Formula	Space group	Theory	Second-order elastic constant C33 [GPa]	Second-order elastic constant C44 [GPa]	Intraband plasma frequency ω_p (isotropic average) [eV]	in-plane Drude plasma frequency [eV]	ħω_p,c [eV]	Direction-averaged ρλ [10⁻¹⁶ Ω m²]
TaNb2C3	P-3m1	GGA-PBEsol	561.0	260.2	7.177	7.198	7.136	7.817
NbMo2CN2	P-6m2	GGA-PBEsol	844.3	225.1	4.175	4.340	3.821	14.05